DFT results

Formula & Symmetry & Theory & Result \\
\hline
barium zirconium selenide & #62 & r²SCAN+rVV10 & 5p orbital population per Ba atom (occupied states) 6.0; VBM-referenced center of mass of the occupied Ba 5p partial DOS -12.30 eV; 4d orbital population per Zr atom (occupied states) 2.7; 4p orbital population per Se atom (occupied states) 4.9; VBM-referenced center of mass of the occupied Se 4p partial DOS -1.94 eV \\
C$_{10}$H$_{13}$ClN$_4$O & #9 & r²SCAN+rVV10 & 2p orbital population per C atom (occupied states) 2.7; VBM-referenced center of mass of the occupied C 2p partial DOS -5.19 eV; 1s orbital population per H atom (occupied states) 0.7; VBM-referenced center of mass of the occupied H 1s partial DOS -5.33 eV; 2p orbital population per O atom (occupied states) 4.6; VBM-referenced center of mass of the occupied O 2p partial DOS -3.30 eV \\